When Hf2CN (space group P4/mmm) is calculated with PBEsol (remark: doubtful: it includes the strain energy of another functional's geometry), the mixing enthalpy with respect to Fm3̄m HfC and Fm3̄m HfN is -54.66 meV/atom.